Simulation summary

transition-state theory on rev-vdW-DF2//r²SCAN+rVV10 run on clean (110) facet of W, reaction C3H9Si* + H2O → C3H10Si + OH* at a full inhibitor layer of chlorotrimethylsilane (bound by SiMe3Cl → SiC3H9* + Cl*; 2.0 per nm²), supercell area 1.48 nm², p_gas = 10 Pa (remark: r2SCAN+rVV10 missed its lab check on layers' densities and losses; includes a rearrangement of the surface; the adsorbed product is no minimum; the products lie above the transition state) finished: log10 of the net rate per site in s⁻¹ at 150 °C, for this reaction in the absence of competing ones = -4.5, log10 of the net rate per site in s⁻¹ at 250 °C, for this reaction in the absence of competing ones = -0.1, log10 of the net rate per site in s⁻¹ at 350 °C, for this reaction in the absence of competing ones = 2.6, log10 of the net rate per site in s⁻¹ at 450 °C, for this reaction in the absence of competing ones = 2.6
transition-state theory on rev-vdW-DF2//r²SCAN+rVV10 run on Si(100)-(2×1), with one H on each dimer atom, reaction Si-H* + HfCl4 → Si-Cl* + HfHCl3 at a full inhibitor layer of butylphosphonic acid (bound by BuPO3H2 + H* → PC4H10O3* + H2; 5.1 per nm²), less one molecule per cell,, 1.18 nm² cell, gas at 10 Pa (remark: not checked against measurements; with estimated vibrations) finished: log10 of the net rate per site in s⁻¹ at 150 °C, for this reaction in the absence of competing ones = -13.7, log10 of the net rate per site in s⁻¹ at 250 °C, for this reaction in the absence of competing ones = -11.2, log10 of the net rate per site in s⁻¹ at 350 °C, for this reaction in the absence of competing ones = -9.4
transition-state theory on ωB97M-V//r²SCAN+rVV10 run on β-Si3N4(0001) with a mixed termination of Si-H at 6.0 nm⁻² and NH at 6.0 nm⁻², reaction BuSH → SBu* + H* (by S-H scission, opening one of the surface's Si-N bonds; BuSH = butanethiol), supercell area 1.50 nm², p_gas = 10 Pa (remark: r2SCAN+rVV10 missed its lab check on sticking probabilities; a lower path may exist; the product can fall back, so it assumes a further step that takes 1 s; with estimated vibrations) finished: log10 of the net rate per site in s⁻¹ at 150 °C, for this reaction in the absence of competing ones = -20.9, log10 of the net rate per site in s⁻¹ at 250 °C, for this reaction in the absence of competing ones = -19.6, log10 of the net rate per site in s⁻¹ at 350 °C, for this reaction in the absence of competing ones = -18.7, log10 of the net rate per site in s⁻¹ at 450 °C, for this reaction in the absence of competing ones = -18.0
transition-state theory on rev-vdW-DF2//r²SCAN+rVV10 run on bare amorphous HfO2, reaction MoO2Cl2 → MoO2Cl* + Cl* at a full inhibitor layer of (dimethylamino)trimethylsilane (bound by SiMe3(NMe2) → SiC3H9* + C2H6N*; 0.8 per nm²), 1.19 nm² cell, gas at 10 Pa (remark: not checked against measurements; one patch of a glass that a learned potential made; the product can fall back, so it assumes a further step that takes 1 s; with estimated vibrations) finished: log10 of the net rate per site in s⁻¹ at 250 °C, for this reaction in the absence of competing ones = -3.4, log10 of the net rate per site in s⁻¹ at 400 °C, for this reaction in the absence of competing ones = -5.6, log10 of the net rate per site in s⁻¹ at 550 °C, for this reaction in the absence of competing ones = -6.9
transition-state theory on rev-vdW-DF2//r²SCAN+rVV10 run on clean (0001) facet of Ru, reaction [C2H3O2]* + Ru(EtCp)(NC4H4) → EtCp* + [C2H3O2]Ru(NC4H4)* (Ru(EtCp)(NC4H4) = (ethylcyclopentadienyl)(pyrrolyl)ruthenium) at a full inhibitor layer of acetic acid (bound by AcOH → C2H3O2* + ½ H2; 7.6 per nm²), supercell area 1.57 nm², p_gas = 10 Pa (remark: not checked against measurements; from a constrained structure, not a true saddle; the final products' energy is unknown; with estimated vibrations) finished: log10 of the net rate per site in s⁻¹ at 150 °C, for this reaction in the absence of competing ones = -91.8, log10 of the net rate per site in s⁻¹ at 250 °C, for this reaction in the absence of competing ones = -74.4, log10 of the net rate per site in s⁻¹ at 350 °C, for this reaction in the absence of competing ones = -62.7
transition-state theory on optB88-vdW//r²SCAN+rVV10 run on methylated a-SiO2 representing SiOCH, with surface densities of 2.8 nm⁻² for Si-CH3 and 1.4 nm⁻² for OH, reaction OH* + imidazole → N2C3H3* + H2O, supercell area 1.45 nm², p_gas = 10 Pa (remark: r2SCAN+rVV10 missed its lab check on sticking probabilities; one patch of a glass that a learned potential made; the slab may have a lower form) finished: log10 of the net rate per site in s⁻¹ at 150 °C, for this reaction in the absence of competing ones = -15.4, log10 of the net rate per site in s⁻¹ at 250 °C, for this reaction in the absence of competing ones = -12.2, log10 of the net rate per site in s⁻¹ at 350 °C, for this reaction in the absence of competing ones = -10.3, log10 of the net rate per site in s⁻¹ at 450 °C, for this reaction in the absence of competing ones = -8.9
transition-state theory on r²SCAN+rVV10 run on bare C54-TiSi2(001), reaction Ru(cymene)(chd) → C16H21Ru* + H* (by C-H scission; Ru(cymene)(chd) = (1,3-cyclohexadiene)(p-cymene)ruthenium), 1.57 nm² cell, gas at 10 Pa (remark: this method missed its lab check on sticking probabilities; a higher saddle may lie on the way; assumes that the H is carried off; the adsorbed molecule has a nearly broken bond; the slab has a lower form) finished: log10 of the net rate per site in s⁻¹ at 150 °C, for this reaction in the absence of competing ones = 4.2, log10 of the net rate per site in s⁻¹ at 250 °C, for this reaction in the absence of competing ones = 4.1, log10 of the net rate per site in s⁻¹ at 350 °C, for this reaction in the absence of competing ones = 4.1, log10 of the net rate per site in s⁻¹ at 450 °C, for this reaction in the absence of competing ones = 4.0
transition-state theory on optB88-vdW//r²SCAN+rVV10 run on disordered RuO2 adlayer on Ru(0001) with surface OH coverage of 3.8 per nm² (model of native RuOx on Ru), reaction HfCl4 → HfCl3* + Cl* at a full inhibitor layer of aniline (bound by aniline + OH* → C6H6N* + H2O; 3.8 per nm²), less one molecule per cell,, supercell area 1.57 nm², p_gas = 10 Pa (remark: not checked against measurements; an upper limit; its electronic state is in doubt; one patch of a glass that a learned potential made; with estimated vibrations) finished: log10 of the net rate per site in s⁻¹ at 150 °C, for this reaction in the absence of competing ones = 4.2, log10 of the net rate per site in s⁻¹ at 250 °C, for this reaction in the absence of competing ones = 4.1, log10 of the net rate per site in s⁻¹ at 350 °C, for this reaction in the absence of competing ones = 4.1
transition-state theory on rev-vdW-DF2//r²SCAN+rVV10 run on TiN(100) (clean surface), reaction [C5H4N]* + RuCp2 → C5H5* + [C5H4N]Ru(C5H5)* (RuCp2 = bis(cyclopentadienyl)ruthenium) at a full inhibitor layer of pyridine (bound by pyridine → C5H4N* + ½ H2; 4.5 per nm²), less one molecule per cell,, supercell area 1.78 nm², p_gas = 10 Pa (remark: not checked against measurements; a structure isn't fully relaxed; from a constrained structure, not a true saddle; the final products' energy is unknown; with estimated vibrations) finished: log10 of the net rate per site in s⁻¹ at 150 °C, for this reaction in the absence of competing ones = -72.9, log10 of the net rate per site in s⁻¹ at 250 °C, for this reaction in the absence of competing ones = -58.9, log10 of the net rate per site in s⁻¹ at 350 °C, for this reaction in the absence of competing ones = -49.4
transition-state theory on ωB97M-V//r²SCAN+rVV10 run on amorphous Al2O3 with 7.2 OH per 100 Å² of surface, reaction O-[C3H9Si]* + MoO2Cl2 → O-MoO2Cl* + [C3H9Si]Cl at a full inhibitor layer of hexamethyldisilazane (bound by SiMe3(NHSiMe3) + H* → SiC3H9* + SiC3H11N; 2.7 per nm²), less one molecule per cell,, supercell area 1.11 nm², p_gas = 10 Pa (remark: not checked against measurements; one patch of a glass that a learned potential made; the slab has a lower form; with estimated vibrations) finished: log10 of the net rate per site in s⁻¹ at 250 °C, for this reaction in the absence of competing ones = -4.3, log10 of the net rate per site in s⁻¹ at 400 °C, for this reaction in the absence of competing ones = -3.7, log10 of the net rate per site in s⁻¹ at 550 °C, for this reaction in the absence of competing ones = -3.3
transition-state theory on optB88-vdW//r²SCAN+rVV10 run on clean (111) facet of Cu, reaction [C4H9S]* + HfI4 → I* + [C4H9S]HfI3 at a full inhibitor layer of butanethiol (bound by BuSH → C4H9S* + ½ H2; 6.1 per nm²), less one molecule per cell,, supercell area 1.48 nm², p_gas = 10 Pa (remark: not checked against measurements; from a constrained structure, not a true saddle; the separated products may be too high; with estimated vibrations) finished: log10 of the net rate per site in s⁻¹ at 150 °C, for this reaction in the absence of competing ones = -12.2, log10 of the net rate per site in s⁻¹ at 250 °C, for this reaction in the absence of competing ones = -10.0, log10 of the net rate per site in s⁻¹ at 350 °C, for this reaction in the absence of competing ones = -8.4
transition-state theory on optB88-vdW//r²SCAN+rVV10 run on clean (110) facet of Mo, reaction GaMe3 → GaMe2* + Me* (GaMe3 = trimethylgallium) at a full inhibitor layer of butanethiol (bound by BuSH → C4H9S* + ½ H2; 5.9 per nm²), less one molecule per cell,, supercell area 1.54 nm², p_gas = 10 Pa (remark: not checked against measurements; from a constrained structure, not a true saddle; the product can fall back, so it assumes a further step that takes 1 s; the top may be a constrained point on the way into the layer; with estimated vibrations) finished: log10 of the net rate per site in s⁻¹ at 150 °C, for this reaction in the absence of competing ones = -6.0, log10 of the net rate per site in s⁻¹ at 250 °C, for this reaction in the absence of competing ones = -7.6, log10 of the net rate per site in s⁻¹ at 350 °C, for this reaction in the absence of competing ones = -8.7
transition-state theory on rev-vdW-DF2//r²SCAN+rVV10 run on Cu2O(100) slab with 5.6 bridge-bonded OH per nm² (native Cu oxide model), reaction Ru(tmm)(CO)3 → Ru(tmm)(CO)2* + CO (Ru(tmm)(CO)3 = tricarbonyl(trimethylenemethane)ruthenium) at a full inhibitor layer of butylphosphonic acid (bound by BuPO3H2 + OH* → PC4H10O3* + H2O; 5.6 per nm²), less one molecule per cell,, supercell area 1.43 nm², p_gas = 10 Pa (remark: not checked against measurements; a structure isn't fully relaxed; a surface atom is drawn up, over an unknown barrier; from a constrained structure, not a true saddle; the final products' energy is unknown; the reference layer relaxed to a lower form; with estimated vibrations) finished: log10 of the net rate per site in s⁻¹ at 150 °C, for this reaction in the absence of competing ones = -44.7, log10 of the net rate per site in s⁻¹ at 250 °C, for this reaction in the absence of competing ones = -36.4, log10 of the net rate per site in s⁻¹ at 350 °C, for this reaction in the absence of competing ones = -30.8
transition-state theory on HSE06-D3(BJ)//r²SCAN+rVV10 run on amorphous Ta2O5 with 4.7 OH per 100 Å² of surface, reaction [C2H5O]* + MoCl5 → Cl* + [C2H5O]MoCl4 at a full inhibitor layer of ethanol (bound by EtOH + OH* → C2H5O* + H2O; 4.7 per nm²), less one molecule per cell,, supercell area 1.27 nm², p_gas = 10 Pa (remark: not checked against measurements; from a constrained structure, not a true saddle; in the adsorbed product the ligand only bridges to the surface; one patch of a glass that a learned potential made; the separated products may be too high; the slab has a lower form; the top may be a constrained point on the way into the layer; with estimated vibrations) finished: log10 of the net rate per site in s⁻¹ at 250 °C, for this reaction in the absence of competing ones = 3.0, log10 of the net rate per site in s⁻¹ at 400 °C, for this reaction in the absence of competing ones = 2.2, log10 of the net rate per site in s⁻¹ at 550 °C, for this reaction in the absence of competing ones = 1.7